Simulation summary

formula & symmetry & case & method & remark & result \\
\hline
Al3Zr & I4/mmm & randomly placed interstitial O atoms, D023 structure, 12.0 per 100 lattice sites, atoms at rest, averaged over directions & r²SCAN + Kubo-Greenwood on PBEsol geometries & not checked against measurements & residual (zero-temperature) resistivity 203 μΩ cm; residual resistivity per unit defect concentration 17 μΩ cm per % of sites \\
Si & Fd-3m, cubic & F interstitial at the interstitial-type Frank partial dislocation, Burgers vector 1/3⟨111⟩, line along ⟨110⟩, fault plane (111), core structure: 5/7 ring, with every atom fourfold, one defect per 15.4 Å of line & DFT (r2SCAN) & this method missed its lab check & E_b to the dislocation (q = +1, E_b > 0 attractive) 1.19 eV; E_b to the dislocation (q = -1, E_b > 0 attractive) 1.22 eV \\
amorphous In-Ga-Zn oxide (In:Ga:Zn = 2:1:1) & - & In atom (bonded to 6 O; 3.94 Å from the defect) at an O vacancy holding one H (charge +1; as H on metal; the missing O was bonded to 2 Ga and 1 Zn; nearest metals Ga at 1.9 Å, Zn at 1.9 Å, Ga at 2.4 Å, Ga at 2.4 Å and Ga at 3.4 Å) & DFT (r2SCAN) & such values missed their lab check, which had only other elements; a learned potential made the glass & C_Q(¹¹⁵In) -179 MHz; EFG asymmetry parameter η 0.64 \\
gaseous FeF(CO)4 & - & name: tetracarbonylfluoroiron & ωB97X-D3(BJ) & - & internuclear separation R(Fe–F) 1.861 Å; shortest centre–ligand Fe–C bond distance 1.809 Å; maximum centre-to-ligand Fe–C distance 1.903 Å; smallest ∠(C–Fe–C) 92 degrees; maximum bond angle θ(C-Fe-C) 163 degrees; narrowest C–Fe–F angle 85 degrees \\
clean alpha-Al2O3 (0001) & - & ordered monolayer of the alcohol C4H10O (R-OH → RO* + H*, R = butyl, H* on a surface anion), 2.56 molecules/nm², 1 per cell & rev-vdW-DF2 & this kind of calculation missed its lab check; such changes were mostly too negative & ΔΦ (vacuum level shift, no band bending) -0.55 eV \\
amorphous InGaZnO4 & - & Ga atom (bonded to 4 O; 3.98 Å from the defect) at an O vacancy (charge 0; the missing O was bonded to 3 In and 1 Ga; nearest metals Ga at 1.8 Å, In at 2.0 Å, In at 2.3 Å, In at 2.6 Å and Ga at 3.6 Å) & DFT (r2SCAN) & not checked against measurements; a learned potential made the glass; it may ionize in a larger cell; with the core hole its sign may differ & ΔE_B(Ga 1s, initial state) with respect to the pristine-film Ga average 0.21 eV; Ga 1s binding energy shift without final-state effects, relative to the same atom in the absence of the defect 0.05 eV \\
gallium arsenide (GaAs) & F-43m, cubic & Ni interstitial at the As-core 30° Shockley partial dislocation, Burgers vector 1/6⟨112⟩, line along ⟨110⟩, glide plane (111), core structure: glide set, with its core atoms paired along the line, one defect per 16.0 Å of line & DFT (r2SCAN) & this method missed its lab check in Si & E_b to the dislocation (q = 0, E_b > 0 attractive) 0.65 eV \\
Al & Fm-3m, cubic & Al-site Re at the (111) ISF & r²SCAN (VASP) & - & rhenium Bader net charge at the nearest site to the fault plane -4.7 e; distance from Re on the site closest to the fault plane to its nearest Al neighbor 2.752 Å; off-center displacement of Re at the site closest to the fault plane 0.02 Å; rhenium Bader net charge away from the fault (bulk-like site) -5.0 e; minimum Re–Al distance far from the fault plane 2.751 Å; distance of the Re atom from its ideal site in the bulk-like region far from the fault 0.00 Å \\
gaseous NH2⁺ & - & cation of: amino radical & ωB97M-V//ωB97X-D3(BJ) & - & ground-state spin multiplicity (2S + 1) 3 \\
Mg at the metal/ceramic-type coincidence boundary joining Cu(111) to the Si-terminated (111) face of 3C-SiC & - & solute coverage 1 atom per 0.72 nm², 13:9 coincidence cell, 13.9° rotation, SiC strained -1.4% and -1.4% & DFT (PBEsol) & the same calculation in r2SCAN missed its lab check; an idealized interface, with no sites tried inside the SiC; the conductor would break within itself first & change in ideal work of separation per segregant atom, Rice-Wang thermodynamic model, segregant on the Cu fracture surface (negative if embrittling) -0.41 eV \\
gas-phase ion-pair formation e⁻ + CF2=C=CF2 → C3F3⁺ + F⁻ + e⁻ & - & parent molecule: tetrafluoroallene & CCSD(T)//ωB97X-D3(BJ) & not checked against measurements & thermochemical threshold E_th(0 K) 9.84 eV \\
Si(100)-(2×1), with one H on each dimer atom versus amorphous SiO2 with 4.1 OH per nm² & - & initial uptake of tricarbonyl(trimethylenemethane)ruthenium after the inhibitor acetic acid (100 Pa; a full layer wherever it stays), precursor at 10 Pa & transition-state theory on HSE06-D3(BJ)//r²SCAN+rVV10 (no better than guessing on published processes) & r2SCAN+rVV10 missed its lab check on sticking probabilities; first steps on ideal surfaces, not a film's selectivity; one patch of a glass that a learned potential made; the reference surface relaxed to a lower form; the slab has a lower form; this approach missed its lab check on selectivity; uptake on H-terminated Si is rough; uptake on SiO2 may be too high & base-10 logarithm of the ratio of uptake rates on H-passivated Si versus SiO2 at 150 °C 4.4; base-10 logarithm of the ratio of uptake rates on H-passivated Si versus SiO2 at 250 °C 4.0 \\
cyclo[CH2CH2CH2CH2CH2CH2] adsorbed on Si-terminated Mo3Si(110) & - & - & rev-vdW-DF2 & - & ΔE_ZPE upon adsorption -0.01 eV; sum of net atomic Bader charges over the adsorbate -0.04 e; adsorption-induced work function shift Δφ for a surface area of 1.35 nm² per adsorbate -0.26 eV; top harmonic vibrational frequency of the adsorbed species 2966 cm^-1 \\
180° domain wall on (010) in polar orthorhombic (Pca21) HfO2 & - & with the tetragonal pattern reversed and the polar layers shifted by half a cell, at +1% biaxial strain across the polar axis & r²SCAN+rVV10 & - & ⟨d(Hf)⟩ in the domain interior 2.153 Å; d_mean(Hf) at the domain wall 2.153 Å; avg. Hf bond length, DW migration TS 2.157 Å \\
amorphous SiO2 with 4.1 OH per nm² & - & reaction O-H* + WF6 → O-WF5* + HF (first ligand exchange), 1.45 nm² cell & transition-state theory on RPBE//r²SCAN+rVV10 & r2SCAN+rVV10 missed its lab check on barriers; one patch of a glass that a learned potential made; the products lie above the transition state & log_10 r for barrier crossing from the gas phase (r in s⁻¹ per unoccupied site, p = 1 Torr, T = 100 °C) -11.7; log_10 r for barrier crossing from the gas phase (r in s⁻¹ per unoccupied site, p = 1 Torr, T = 200 °C) -9.0; log_10 r for barrier crossing from the gas phase (r in s⁻¹ per unoccupied site, p = 1 Torr, T = 300 °C) -7.2; log_10 r for barrier crossing from the gas phase (r in s⁻¹ per unoccupied site, p = 1 Torr, T = 400 °C) -5.9 \\
tetragonal (P42/nmc) ZrO2 with Ni on 3.12% of the cation sites and compensating vacancies on 1.56% of the O sites & - & stress-free, one quasi-random Zr31NiO63 cell & r²SCAN+rVV10 & - & Ni effective coordination number 4.8; mean Ni bond length 2.066 Å; Zr effective coordination number 6.7; mean Zr bond length 2.154 Å; O effective coordination number 3.4; mean O bond length 2.152 Å \\
gas-phase reaction CH3F → CHF + H2 & - & - & optB88-vdW//PBE0-D3(BJ) & not checked against measurements & heat of reaction, ΔH, at 298 K 374.1 kJ/mol \\
abstraction reaction TiBr4 + SiCl3 → TiBr3 + SiBrCl3 in the gas phase & - & - & CCSD(T)//ωB97X-D3(BJ) & the same calculation in ωB97M-V missed its lab check on transition metals' reaction enthalpies & reaction enthalpy ΔH_r (298 K) -72.8 kJ/mol \\
2×1-reconstructed Si(001), otherwise H-terminated & - & reaction Si2H6(g) → SiH3* + SiH3* (dissociative adsorption) at neighbouring atoms of two dimers in one row (bare Ge and bare Ge), 2.36 nm² supercell & transition-state theory on HSE06-D3(BJ)//r²SCAN+rVV10 & r2SCAN+rVV10 missed its lab check on barriers & log10 k (s⁻¹) for barrier crossing from the adsorbed state, 800 °C 9.6; log10 k (s⁻¹) for barrier crossing from the adsorbed state, 1000 °C 9.9 \\
free pair of neutral fluorine and niobium atoms & - & lowest state identified, spin-unrestricted SCF & scalar-relativistic r²SCAN & - & spin-squared expectation value ⟨S²⟩ at 0.5 Å 0.00; spin-squared expectation value ⟨S²⟩ at 0.6 Å 0.00; spin-squared expectation value ⟨S²⟩ at 0.7 Å 2.00; spin-squared expectation value ⟨S²⟩ at 0.8 Å 2.00; spin-squared expectation value ⟨S²⟩ at 0.9 Å 2.00; spin-squared expectation value ⟨S²⟩ at 1 Å 2.00 \\
(Ga, V) co-doped monoclinic ZrO2 (P21/c) with 6.25% Ga and 6.25% V on the cation sites & - & zero stress, one Zr28Ga2V2O64 special quasirandom structure (SQS) & DFT (r2SCAN) & not checked against measurements & mean electronic dielectric constant 4.98 \\
the gas-phase dissociative electron attachment e⁻ + TaCl4(OH) → TaCl3(OH) + Cl⁻ & - & - & B2GP-PLYP-D3(BJ)//ωB97X-D3(BJ) & not checked against measurements & thermochemical threshold E_th(0 K) 0.40 eV \\
clean Ru(0001) surface & - & reaction Ru(C6H6)(chd) → C12H13Ru* + H* (by C-H scission; Ru(C6H6)(chd) = (benzene)(1,3-cyclohexadiene)ruthenium) at a full inhibitor layer of acetic acid (bound by AcOH → C2H3O2* + ½ H2; 7.6 per nm²), less one molecule per cell,, surface cell area 1.57 nm², p = 10 Pa & transition-state theory on r²SCAN+rVV10 & not checked against measurements; with estimated vibrations & k_B T² d ln k/dT for the reaction from the adsorbed state at 250 °C 2.03 eV; log10(A / s⁻¹) for the reaction from the adsorbed state at 250 °C 12.9; log10 of the forward rate constant from the adsorbed state (s⁻¹) at 250 °C -6.7; log10 k_r (reverse reaction, k_r in s⁻¹) at 250 °C 7.8; log10 of the reaction probability per impingement at T = 250 °C -20.6 \\
the aqueous equilibrium [Ru(H2O)6]³⁺ + C4H4NO2⁻ ⇌ [Ru(C4H4NO2)(H2O)5]²⁺ + H2O & - & ligand, in any protonation state: succinimidate & PBE0-D3(BJ)/SMD//B3LYP-D4 with no outer waters & the same calculation in ωB97M-V/SMD missed its lab check; the method's mean absolute error on like measurements is 8.8 log units & log10 K_assoc at T = 25 °C 25.5 \\
the reaction BCl2* → BCl* + Cl* on Mo(111) & - & - & harmonic transition-state theory on rev-vdW-DF2 & this method missed its lab check on barriers & log10 k_fwd (s⁻¹) at 200 °C 12.0; log10 k_fwd (s⁻¹) at 300 °C 12.1; log10 k_fwd (s⁻¹) at 400 °C 12.2; log₁₀(k_−1/s⁻¹), reverse step, per site with θ = 1 for each reacting adsorbate, T = 300 °C -0.3 \\
RhAl(110)/α-quartz SiO2(0001) CSL heterointerface (O-terminated SiO2) with interstitial N & - & energetically preferred site, 1.25 nm² of interface per solute atom, 10:6 surface cells matched at 0°, mismatch strain of 0.9% and -1.1% taken up by SiO2 & DFT (r2SCAN) & an idealized interface, with no sites tried inside the SiO2; the partner has distorted & shortest N-Rh distance from the solute 1.78 Å; q_Bader of the N solute -0.72 e; atomic volume of the N solute (Voronoi) 13.7 Å^3 \\
yttrium-doped tetragonal ZrO2 (space group P42/nmc) with Y on 6.25% of its cation sites and compensating vacancies on 1.56% of its O sites & - & epitaxial constraint: polar phase (111), biaxial strain +2%, orientation of lowest energy for this phase, 1 SQS, Zr30Y2O63 & DFT (r2SCAN) & not checked against measurements; the tetragonal cell is distorted, and is tetragonal only on average & smallest pseudocubic lattice constant 5.138 Å; intermediate pseudo-cubic cell parameter 5.153 Å; long-axis lattice parameter of the pseudocubic cell 5.261 Å \\
Σ9 (221)[1-10] symmetric tilt grain boundary in CsCl-type RuAl & - & - & DFT (PBEsol) & not checked against measurements & W_sep 4.38 J m⁻² \\
H2O on O-precovered Ir(111) (quarter monolayer, fcc hollows, 2×2 periodicity) & - & molecularly adsorbed at 0.98 per nm² & rev-vdW-DF2 & not checked against measurements & binding energy to the surface (negative if bound) -0.72 eV \\
AlH2I adsorbed on Al-terminated Al3Ta(110) & - & - & RPBE//rev-vdW-DF2 & the same calculation in rev-vdW-DF2 missed its lab check & ΔE_ads (negative for stable adsorption) -1.72 eV; formation energy referenced to solid Al and gas-phase HI and H2 -1.83 eV \\
aqueous cleavage of the Si-O bond of Si(CH3)(OH)2-OSiH3 (a cluster model of a low-k organosilicate) by HO2⁻ (keeping its O-O bond) & - & with 3 extra explicit water molecules and 1 M etchant, via an associative route & PBE0-D3(BJ)/SMD//B3LYP-D4 & this method missed its lab check; the change with temperature is unreliable & log10 k (Eyring, per bond, k in s⁻¹, 80 °C, 1 M etchant) 2.7 \\
polar orthorhombic (Pca21) HfO2 with Ce on 3.12% of the cation sites & - & at zero stress, single quasirandom Hf31CeO64 supercell without domain walls, tensor axes: 1 long axis, 3 along P (P = 0 in fluorite) & r²SCAN+rVV10 & not checked against measurements & e33 -1.46 C m⁻²; e31 -1.55 C m⁻²; e32 -1.46 C m⁻²; e15 -0.22 C m⁻²; e24 0.64 C m⁻² \\